When V$_\text{Ag}$[0] (site 1 of 4) in Ag$_9$Al$_2$Sn (P4/mmm) (24-atom cell) is calculated with r2SCAN, the electronic density of states near the Fermi level (within about 0.4 eV) is 0.316 states/eV per atom. When B$_\text{C}$ (site 1 of 2) in beta-diniobium carbide (16.7% B) is calculated with HISS, the electronic density of states near the Fermi level (within about 0.4 eV) is 0.354 states/eV per atom. We ran HSE06 on H$_\text{i}$[0] in Ra$_2$YMoO$_6$ (Fm$\bar{3}$m) (30-atom cell) and found that its electronic density of states near the Fermi level (within about 0.4 eV) is 0.262 states/eV per atom. When Ir$_3$S$_8$ (R$\bar{3}$) is calculated with r2SCAN, the electronic density of states near the Fermi level (within about 0.4 eV) is 0.229 states/eV per atom. When Cu$_\text{Rh}$ in Mg$_3$Rh$_2$PdIn$_3$ (P$\bar{6}$2m) (1 in 6) is calculated with PBEsol, the electronic density of states near the Fermi level (within about 0.4 eV) is 0.430 states/eV per atom. We ran PBEsol on BaIr8P4 (P-1) and found that its electronic density of states near the Fermi level (within about 0.4 eV) is 0.415 states/eV per atom. When P substituting for N in Zr2InN (P63/mmc) (25% P) is calculated with PBEsol, the electronic density of states near the Fermi level (within about 0.4 eV) is 0.431 states/eV per atom. We ran PBEsol on V$_\text{Si}$[0] (site 2 of 3) in Ca$_2$TaPt$_3$Si$_4$ (P$\bar{4}$m2) (40-atom cell) and found that its electronic density of states near the Fermi level (within about 0.4 eV) is 0.468 states/eV per atom. We ran PBEsol on V$_\text{Nb}$[0] (next to 5 Nb and 3 Ta) in Ta$_2$Nb$_5$ (C2/m) (28-atom cell) and found that its electronic density of states near the Fermi level (within about 0.4 eV) is 1.267 states/eV per atom. When V$_\text{Te}$[0] (site 2 of 2) in La$_4$Te$_3$S (R$\bar{3}$m) (32-atom cell) is calculated with r2SCAN+rVV10, the electronic density of states near the Fermi level (within about 0.4 eV) is 0.619 states/eV per atom. We ran r2SCAN on FePd6Zn5 (C2/m) and found that its electronic density of states near the Fermi level (within about 0.4 eV) is 0.346 states/eV per atom, its degree of spin polarisation around E$_F$ is -32.66 % and its largest local spin magnetic moment μ$_{spin}$ is 3.396 μB. When V$_\text{Al}$[0] in MgHfAl$_2$ (P4/mmm) (32-atom cell) is calculated with r2SCAN+rVV10+SOC, the electronic density of states near the Fermi level (within about 0.4 eV) is 0.318 states/eV per atom. We ran HSE06 on Si substituting for As (site 3 of 3) in Al5BN3As3 (P3m1) (1 in 12) and found that its electronic density of states near the Fermi level (within about 0.4 eV) is 0.079 states/eV per atom. When Cl substituting for S (site 2 of 3) in TaSnS3Se (P3m1) (1 in 12) is calculated with r2SCAN+D3(BJ)-ATM, the electronic density of states near the Fermi level (within about 0.4 eV) is 0.412 states/eV per atom. We ran HSE06 on a neutral Ag interstitial in Ag7Sn (Fm-3m) (32-atom cell) (remark: doubtful) and found that its electronic density of states near the Fermi level (within about 0.4 eV) is 0.252 states/eV per atom. We ran HSE03 on B$_\text{i}$[0] in CaPt$_3$B (Pm) (30-atom cell) and found that its electronic density of states near the Fermi level (within about 0.4 eV) is 0.217 states/eV per atom. When HfZr$_2$TiC$_2$N$_2$ (C2/m) is calculated with r2SCAN, the electronic density of states near the Fermi level (within about 0.4 eV) is 0.301 states/eV per atom and the E$_{mix}$ (ref. HfTi$_3$C$_2$N$_2$ and HfZr$_3$C$_2$N$_2$, both R$\bar{3}$m) is 35.67 meV atom⁻¹. When W$_\text{Ni}$ in V$_3$Ni (Pm$\bar{3}$n) (1 in 8) is calculated with LDA, the electronic density of states near the Fermi level (within about 0.4 eV) is 1.249 states/eV per atom. We ran TM on V$_\text{Pt}$[0] (site 2 of 2) in Ta$_5$RhPt$_4$ (P4/mmm) (40-atom cell) and found that its electronic density of states near the Fermi level (within about 0.4 eV) is 0.675 states/eV per atom. We ran PBEsol on V$_\text{O}$[0] in Ba$_2$FeBiO$_6$ (I4/mmm) (30-atom cell) (remark: not the ground state) and found that its electronic density of states near the Fermi level (within about 0.4 eV) is 0.349 states/eV per atom, its degree of spin polarisation around E$_F$ is -78.18 %, its total spin magnetic moment of the cell is 9.007 μB and its largest local spin magnetic moment μ$_{spin}$ is 2.842 μB. When BaIr2Ga5 (C2/m) is calculated with BLYP, the electronic density of states near the Fermi level (within about 0.4 eV) is 0.441 states/eV per atom. When Ru$_\text{Co}$ in CoPd$_5$ (R32) (1 in 4) is calculated with PBEsol, the electronic density of states near the Fermi level (within about 0.4 eV) is 1.451 states/eV per atom, the degree of spin polarisation around E$_F$ is -31.26 %, the total spin magnetic moment of the cell is 13.92 μB and the largest local spin magnetic moment μ$_{spin}$ is 2.208 μB. We ran r2SCAN+SOC on V$_\text{Sn}$[0] (4-fold site) in LaPdAgSn$_2$ (P4/nmm) (30-atom cell) and found that its electronic density of states near the Fermi level (within about 0.4 eV) is 0.445 states/eV per atom. When Ag$_\text{i}$[0] in Ag$_{11}$CuSn$_3$Sb (Pmm2) (32-atom cell) is calculated with PBEsol, the electronic density of states near the Fermi level (within about 0.4 eV) is 0.252 states/eV per atom. When V$_\text{Fe}$[0] in Ba$_3$NbFe$_2$O$_9$ (P$\bar{3}$m1) (30-atom cell) is calculated with r2SCAN+rVV10 (remark: doubtful: the average over energy may be far from the value at the Fermi level itself, and can even change the other way), the electronic density of states near the Fermi level (within about 0.4 eV) is 0.137 states/eV per atom and the degree of spin polarisation around E$_F$ is 41.57 %. We ran r2SCAN on Al$_\text{Sn}$ in Au$_2$Cu$_2$Sn (P4/mbm) (1 in 6) and found that its electronic density of states near the Fermi level (within about 0.4 eV) is 0.267 states/eV per atom. We ran r2SCAN+D3(BJ)-ATM+SOC on P$_\text{C}$ in Nb$_3$Mo$_3$CN$_5$ (P3m1) (1 in 4) and found that its electronic density of states near the Fermi level (within about 0.4 eV) is 0.436 states/eV per atom. When V$_\text{C}$[0] in Nb$_4$InGaC$_2$ (P$\bar{6}$m2) (32-atom cell) is calculated with HSE06, the electronic density of states near the Fermi level (within about 0.4 eV) is 0.368 states/eV per atom. When a neutral Si interstitial in Y3Ag2Si4 (C2/m) (27-atom cell) is calculated with optPBE-vdW, the electronic density of states near the Fermi level (within about 0.4 eV) is 0.342 states/eV per atom. When V$_\text{N}$[0] in TaWN (P3m1) (27-atom cell) is calculated with r2SCAN, the electronic density of states near the Fermi level (within about 0.4 eV) is 0.514 states/eV per atom. When a neutral N-on-C antisite (site 1 of 2) in Ti2CN (P-1) (24-atom cell) is calculated with PBEsol, the electronic density of states near the Fermi level (within about 0.4 eV) is 0.330 states/eV per atom. We ran AM05 on Ta$_5$Pd (P$\bar{1}$) and found that its electronic density of states near the Fermi level (within about 0.4 eV) is 0.783 states/eV per atom.